hybrid DFT (HSE06) run on BiMnK [P4/nmm, #129] finished: computed least direct gap = 1.20 eV
hybrid DFT (HSE06) run on NbGaPb2O6 [Cmc21, #36] finished: computed least direct gap = 3.22 eV, computed band gap with spin-orbit coupling = 3.19 eV
r2SCAN+rVV10 run on CaICl [Pnma, #62] finished: computed least direct gap = 3.90 eV
hybrid DFT (HSE06) run on Bi2LuO4I [P4/mmm, #123] finished: computed least direct gap = 2.74 eV
hybrid DFT (HSE06) run on ZnLiSiPN4 [I-4, #82] finished: computed least direct gap = 5.22 eV
hybrid DFT (HSE06) run on PbTe [P63/mmc, #194] finished: computed least direct gap = 0.81 eV; vs experiment: PbTe (rocksalt, Fm-3m): smallest direct gap 0.32 eV (300 K, direct)
DFT (r2SCAN) run on CsBO2 [Cmc21] finished: computed least direct gap = 4.28 eV
hybrid DFT (HSE06) run on GeRuTe [P21/c] finished: computed least direct gap = 1.00 eV
DFT (r2SCAN) run on TiAlKO4 [Pnn2, #34] finished: computed least direct gap = 5.22 eV
hybrid DFT (HSE06) run on NaGeSbO5 [C2/c] finished: computed least direct gap = 4.14 eV
hybrid DFT (HSE06) run on Nd2Ti2O7 [P21/c] (remark: 4f levels left out) finished: computed least direct gap = 4.62 eV
hybrid DFT (HSE06) run on ThAg2Tl2Te4 [C2/m, #12] finished: computed least direct gap = 1.40 eV